Simulation summary

| crystal | space group | case | functional | remark | result |
|---|---|---|---|---|---|
| 4H-SiC | P6₃mc, no. 186 | V_Si-As_Si associate, 4H polytype, charge -2, spin 1/2, on the quasi-cubic site of Si and the quasi-cubic site of Si, about C1 symmetry, nucleus: Si with 4 C at 1.84 to 1.90 Å, 1.84 Å from the atom with the most spin | PBEsol on HSE06 geometries | the isotropic part lacks core polarization | ²⁹Si isotropic hyperfine coupling constant 20.2 MHz; b(²⁹Si) (A∥ = a + 2b) 0.65 MHz |
| interstitial H in amorphous In-Ga-Zn oxide (In:Ga:Zn = 2:1:3) | - | Fermi level at the conduction band minimum, against ½H2 | r²SCAN | a learned potential made the glass; not checked against measurements | formation energy spread (1σ) over sites at charge +1 0.19 eV; standard deviation of E_form across sites for q = -1 (only the hydride included at q = -1) 0.32 eV |
| bare Co(0001) | - | tricarbonyl(trimethylenemethane)ruthenium adsorbed on a full inhibitor layer of aniline (bound by aniline → C6H6N* + ½ H2; 2.0 per nm²), less one molecule per cell,, 1.47 nm² cell | transition-state theory on r²SCAN+rVV10 | not checked against measurements; with estimated vibrations | Arrhenius desorption activation energy of the intact molecule at 250 °C 0.69 eV; log10 A (s⁻¹), molecular desorption, 250 °C 18.2; common logarithm of k_des in s⁻¹ for the molecularly adsorbed species leaving intact at 150 °C 10.0; common logarithm of k_des in s⁻¹ for the molecularly adsorbed species leaving intact at 250 °C 11.6; common logarithm of k_des in s⁻¹ for the molecularly adsorbed species leaving intact at 350 °C 12.6 |
| TaN | Fm3̄m, no. 225 | in tension along [111], other stresses relaxed | r²SCAN | in r2SCAN the structure is unstable, or nearly so, even before it's strained | lateral strain ε_lat parallel to [11̄0] at 15% axial extension -5.6 %; lateral strain ε_lat parallel to [11̄0] at 17.5% axial extension -6.2 %; lateral strain ε_lat parallel to [11̄0] at 20% axial extension -6.7 %; lateral strain ε_lat parallel to [11̄0] at 22.5% axial extension -7.1 %; lateral strain ε_lat parallel to [11̄0] at 25% axial extension -7.4 %; lateral strain ε_lat parallel to [11̄0] at 27.5% axial extension -7.6 % |
| α-quartz SiO₂ | P3₂21, no. 154 | P_Si-Ge_Si associate, charge +1, C1 symmetry | r²SCAN | - | interatomic distance d_P–O from the defect P, averaged over 4 adjacent O atoms 1.532 Å; net integrated spin magnetization 0 μB |
| Ni(MeCp)2 adsorbed on hydroxylated α-Al2O3(0001), with 15.3 bridging OH per nm² | - | coverage 0.73 per nm², intact | r²SCAN+rVV10 | - | E_def(surface) 0.02 eV; distortion energy of the adsorbate, E_dist,ads 0.02 eV; interaction term of the adsorption energy, with adsorbate and surface in their deformed geometries -0.84 eV; change in nonlocal dispersion energy on adsorption -0.49 eV |
| wurtzite GaN alloyed with B at 2.08% of the cation sites | - | stress-free, one quasi-random Ga47BN48 cell, uniform polarization reversal through the layered hexagonal structure | LDA | - | switched charge density along c divided by two (Ps) 137.7 μC cm⁻² |
| hydroxylated wurtzite ZnO(0001), with 5.6 bridging OH per nm² | - | surface Zn atom (bonded to 3 O, and to N of the adsorbate; 1.1 Å below the adsorbate-free surface's top heavy atom) beside the adsorbed product of the step O-H* + Hf(NMe2)4 → O-Hf(NMe2)3* + HNMe2, coverage 0.92 per nm² | r²SCAN+rVV10 | the slab has an unscreened polarization field; the product may have lower forms | minimum Zn–O bond length 1.98 Å; maximum bond distance r_max(Zn–O) 2.03 Å; r(Zn_surf–N_ads) 2.02 Å |
| bare NiSi (010) substrate (Pnma axes, b < a, c) | - | F atom (bonded to W, and to Si of the surface; F-W 2.25 Å, F-surface Si 1.68 Å) of intact adsorbed WF6, coverage 0.89 per nm² | RPBE ΔSCF on r²SCAN+rVV10 geometries | its lab check passed, but had no case like this; the thin slab distorts; the surface is metastable, as it has a lower form; partly dissociated, with a bond stretched by over 18%; at best metastable, as a reacted form is lower | EB(F 1s) (EF = 0, calibrated to one experimental line) 685.90 eV |
| interstitial hydrogen in amorphous indium zinc oxide (In:Zn = 5:1) | - | - | HSE06 (relaxed in HSE06) + transition-state theory with r²SCAN prefactors | a learned potential made the glass; the activation energy is too high, to judge by measurements | sample-to-sample standard deviation of the diffusion activation energy, charge +1, 100–400 °C 0.14 eV |
| [Ge(HO₂)₂(OH)₃]− in water | - | trigonal bipyramidal, singlet, ligand bound by 2 O, protonated at O ×2; ligand, in any protonation state: peroxide | ωB97M-V/SMD//B3LYP-D4 with no outer waters | - | highest occupied orbital eigenvalue εH -9.585 eV; lowest virtual orbital energy εL (possibly a diffuse state) 0.791 eV; ΔE_solv (continuum model) -293.2 kJ mol⁻¹; dipole moment μ about the centre of mass 3.66 D |
| HfSiO4 | I41/amd | P on Si's site, net spin 0 μB at charge +1 and 1 μB at charge 0 | DD-r²SCAN | one charge is never the lowest (negative U); such values missed their lab check | vertical photoionisation energy for electron release from charge state 0 4.38 eV; vertical emission energy for radiative hole capture at charge state 0 4.20 eV |
| zinc-blende GaAs | F-43m | As on Ga's site, charge +2, atom: As with 4 As at 2.48 Å, part of the defect | r²SCAN | - | ground-state q_Bader(As) 0.07 e |
| single CO molecule on suspended graphene with a one-ring hexavacancy whose 6 edge carbons are substituted by oxygen | - | - | transition-state theory on rev-vdW-DF2 on r²SCAN+rVV10 geometries | not checked against measurements; rough, by a factor of ten or more; no tunnelling | log10 of the permeation rate per pore in s⁻¹ from the gas at 1 bar and 25 °C 2.7; log10 of the permeation rate per pore in s⁻¹ from the gas at 1 bar and 400 °C 4.3 |
| amorphous InGaZnO4 of low density (5.24 g/cm³) | - | In atom (bonded to 6 O at 2.10 to 2.26 Å), defect-free, quenched sample 3 | r²SCAN | such values missed their lab check, which had only other elements; a learned potential made the glass; the sign means little, as η is near 1 | ¹¹⁵In C_Q -151 MHz; electric field gradient asymmetry parameter 0.90 |
| reaction Cu(hfac)2* → Cu(CF3C(O)CC(CF3)O)(hfac)* + H* on Al-terminated θ-CuAl2(001) precovered with 21.9 Cu per nm² | - | 1.83 nm² cell, hfac: hexafluoroacetylacetonate | harmonic transition-state theory on r²SCAN+rVV10//rev-vdW-DF2 | the same calculation in rev-vdW-DF2 missed its lab check on clean surfaces' barriers; the surface itself rearranges; counts from the reactant's rearranged layer; the layer is metastable; may be too fast, as any rise to the separated fragments isn't counted | log10 of the reactive sticking probability at 300 °C 0.0 |
| Mo(110), with half a layer of O in threefold hollows (2×1) | - | surface Mo atom (bonded to O and 10 Mo, and to C of the adsorbate; 1.0 Å below the adsorbate-free surface's top heavy atom) beside reacted AlEt3 (split into C4H10Al (on O) and C2H5 (on Mo)), coverage 0.89 per nm² | r²SCAN ΔSCF on r²SCAN+rVV10 geometries | its lab check passed, but had no case like this; other products may be lower | EB(Mo 3d5/2) (EF = 0, calibrated to one experimental line) 228.18 eV; Mo 3d5/2 BE shift from the substrate signal 0.28 eV; Mo 3d5/2 initial-state shift vs. the substrate line 0.36 eV; core-hole screening contribution to the Mo 3d5/2 BE shift relative to the substrate signal -0.08 eV |
| ordered Ga₀.₁₂₅Al₀.₈₇₅N | Cm, no. 8 | Ni_Al defect, an ordered alloy, on the 2a site with 4 N neighbours at a mean 1.90 Å | DD-RSH-CAM | this method missed its lab check on levels | zero-phonon line for electron capture in charge state 0 3.79 eV; relaxation energy for electron capture in charge state 0 0.83 eV; average vibrational quantum for electron capture by a centre of charge 0 89 meV; lower bound on the Huang–Rhys factor S for electron capture in charge state 0 9.4; classical barrier height Eb for radiationless electron capture at defect charge 0 2.62 eV; luminescence peak if a centre of charge 0 captures an electron radiatively 2.95 eV |
| (111) surface of aluminum carrying 3.6 H per nm² on the terrace | - | etch step *AlH + *H → AlH2(g) (the Al is an adatom, and takes H from the terrace), 1.10 nm² cell | rev-vdW-DF2//r²SCAN+rVV10 | not checked against measurements; the open-shell product is less sure | ΔE to the separated products 1.72 eV; desorption energy of the gaseous reaction product 2.32 eV |
| an isolated pair of neutral Ge atoms | - | lowest electronic state found, spin-unrestricted | scalar-relativistic r²SCAN | - | number of excess majority-spin electrons at a distance of 2 Å 2 |
| gaseous W(CO)4 | - | name: tetracarbonyltungsten | ωB97M-V//ωB97X-D3(BJ) | - | W 5d contribution to the orbital from which the electron is removed in vertical ionisation 65 %; O 2p contribution to the orbital from which the electron is removed in vertical ionisation 22 %; C 2p contribution to the orbital from which the electron is removed in vertical ionisation 11 %; √⟨r²⟩ of the orbital emptied upon vertical ionization 1.8 Å |
| onefold-coordinated O dangling bond (one Si neighbour) near the interface of SiO₂ on Si(111), model 2 | - | 0.7 Å into the amorphous SiO2 from interface 2 | HISS | one site in one model; the same calculation in HSE06 missed its lab check | defect level (0/-1) above EV of silicon 0.33 eV |
| Zn-Si co-doped wurtzite AlN with 8.33% Zn and 8.33% Si on the cation sites | - | (0001) film at -2% biaxial strain, one quasi-random Al40Zn4Si4N48 cell, lowest unconstrained path found for polarization reversal in 48 formula units | HSE06 on r²SCAN+rVV10 geometries | - | computed bandgap (at the transition state) 4.54 eV |
| unimolecular decomposition of the free MoClBr₃ cation to Cl + MoBr₃⁺ | - | - | ωB97M-V//ωB97X-D3(BJ) | not checked against measurements | E_diss at 0 K 3.47 eV |
| o-HfO₂ (Pca2₁, polar) | - | (101) film at -3% biaxial strain, uniform polarization reversal with oxygen crossing the cation planes, through Pbcm | r²SCAN | not checked against measurements | activation barrier for ferroelectric switching 145.8 meV per formula unit; switched charge density along c divided by two (Ps) 68.0 μC cm⁻² |
| +2 charged peroxide defect (self-trapped holes) in amorphous indium gallium zinc oxide (In:Ga:Zn = 3:2:1) | - | on atoms within a few Å of an O site at the top of the valence band, originally bonded to Ga at 2.01 Å, In at 2.12 Å, In at 2.12 Å, Zn at 2.15 Å, Fermi level at the conduction band minimum, against the perfect film | HISS | a learned potential made the glass; not checked against measurements, and a related check on crystals missed; one site in one model | formation energy in charge state +2 4.34 eV |
| the gas-phase dissociative ionization e⁻ + Ru(C6H6)2 → Ru(C6H6) + C6H6⁺ + 2 e⁻ | - | - | ωB97M-V//ωB97X-D3(BJ) | not checked against measurements | thermodynamic threshold (T = 0 K) 10.94 eV |
| rhombohedral LaAlO3 | R-3c | interstitial H, charge +1, C1 symmetry, local vibrational mode: the highest of 3, mainly a stretch of O-H | PBEsol at r²SCAN's lattice | rough, as the stretch pulls hard on its neighbours | harmonic wavenumber ν̃ 3008 1/cm |
| reaction WFCl(g) + e⁻ → WF⁺(g) + Cl(g) + 2e⁻ | - | - | r²SCAN-D4//ωB97X-D3(BJ) | not checked against measurements; a ground state's spin is unsure | thermodynamic threshold (T = 0 K) 12.57 eV |
| the reaction Al(CH3CH(CH2)CH3)2* + Ta(CH3)3Cl2* → Al(CH3CH(CH2)CH3)2Cl* + Ta(CH3)3Cl* on Al-terminated Al3Ta(110) | - | - | RPBE//rev-vdW-DF2 | an adsorbed state has a lower form, perhaps behind a barrier; a lower minimum lies just before the saddle; further bonds break past the saddle | reaction barrier referenced to the separately adsorbed reactants 0.32 eV |
| hexagonal GeO₂ | - | Hᵢ-V_O associate, charge 0, spin 1/2, about C1 symmetry, nucleus: O with 1 H at 0.98 Å and 2 Ge at 1.80 to 2.17 Å, 3.75 Å from the atom with the most spin | HSE | this charge is never the stable one | ¹⁷O isotropic hyperfine coupling constant -39.3 MHz; axial component of the ¹⁷O hyperfine tensor, (A∥ − A_iso)/2 -2.54 MHz; ¹⁷O CQ 8.29 MHz; asymmetry parameter η 0.56; Voronoi spin population of the atom 0.019 electrons; atomic s spin population ρs (PAW sphere) 0.004 electrons |
| CaSi₂ | R3̄m, no. 166 | 0.2 at.% excess Si | RPBE + dilute-defect thermodynamics | the same calculation in r2SCAN missed its lab check on diffusion in compounds | effective activation energy for Ca-vacancy-mediated diffusion in the basal plane at 300 °C (formation + migration) 1.11 eV; effective activation energy for Si-vacancy-mediated diffusion in the basal plane at 300 °C (formation + migration) 1.47 eV; effective activation energy for divacancy-mediated diffusion in the basal plane at 300 °C (formation + migration) 1.86 eV; basal-plane apparent activation energy for diffusion by the Ca interstitial mechanism at 300 °C, formation plus migration 5.08 eV; basal-plane apparent activation energy for diffusion by the Si interstitial mechanism at 300 °C, formation plus migration 1.75 eV |